HSE06 hybrid DFT run on Mg3Zn2O5 in Immm, (0 0 1) slab, film 15.1 angstroms in thickness finished: calculated min. direct gap = 2.764 eV